{"compound": "Pt5Ge2", "space_group": "C2/c", "system": "(100) surface", "method": "RPBE", "DFT-RPBE adsorption energy E_ads of C [eV]": 3.50}
{"compound": "tetragonal NaInTe₂", "space_group": "I4/mcm", "system": "(1 0 0) facet", "method": "RPBE", "remark": "relaxed again to a volume 11% larger than its try's", "DFT-RPBE adsorption energy E_ads of C [eV]": 4.80}
{"compound": "tetragonal KPt₄Ga₄", "space_group": "I422", "system": "(1 0 0) facet", "method": "RPBE", "DFT-RPBE adsorption energy E_ads of C [eV]": 3.512, "E_ads of CH₃ (RPBE) [eV]": 1.00, "RPBE adsorption energy difference ΔE_C − ΔE_CH₃ [eV]": 2.52}
{"compound": "CuGa5Te8", "space_group": "P-42m", "system": "(001) surface", "method": "RPBE", "remark": "relaxed again to a volume 8% larger than its try's", "DFT-RPBE adsorption energy E_ads of C [eV]": 4.94}
{"compound": "orthorhombic Ce₄Ni₃Ga", "space_group": "Pmm2", "system": "(0 0 1) facet, slab: large", "method": "RPBE", "DFT-RPBE adsorption energy E_ads of C [eV]": 1.75, "DFT-RPBE adsorption energy E_ads of O [eV]": -2.06, "RPBE adsorption energy of C relative to that of O [eV]": 3.81}
{"compound": "wurtzite MgTe", "method": "RPBE", "remark": "+5.13 eV on another face", "DFT-RPBE adsorption energy E_ads of C [eV]": 5.38}